Calculations on Ac₂CdZrO₆ (P2₁/c) with r²SCAN shifted to the HSE06 gap yield a 589 nm refractive index for polarization 23° off the c-axis of 2.06, a refractive index along the b axis at 589 nm of 2.08 and a refractive index for 589 nm light polarised at an angle of 12° to the a-axis of 2.08.
With r²SCAN+rVV10 shifted to the HSE06 gap, we obtain for C₃H₈ClNO₂ (P2₁2₁2₁) a na(589 nm) of 1.56, a refractive index along the b axis at 589 nm of 1.56 and a nc(589 nm) of 1.54.